* Li2Ni3RuO8 [P-1]: r2SCAN+U E_f -1.26 eV/atom
* LiCu2VO4 [Pmn21]: DFT (r2SCAN) E_f -1.75 eV/atom